HISS run on orthorhombic SnZn4La2Ge3 (No. 21) finished: density of electronic states g(E) within roughly 0.4 eV on either side of the Fermi level = 0.289 states/eV per atom
PBEsol run on Nb3V (Fm-3m) finished: density of electronic states g(E) within roughly 0.4 eV on either side of the Fermi level = 1.497 states/eV per atom
r2SCAN+D3(BJ) run on rhombohedral NbZr4CN4 (No. 160), neutral nitrogen vacancy defect (Vac_N) (site 1 of 4), 30-atom cell finished: density of electronic states g(E) within roughly 0.4 eV on either side of the Fermi level = 0.334 states/eV per atom
r2SCAN run on tetragonal RuO2 (No. 136), carbon-on-oxygen substitution (C_O), 1 in 16 finished: density of electronic states g(E) within roughly 0.4 eV on either side of the Fermi level = 0.610 states/eV per atom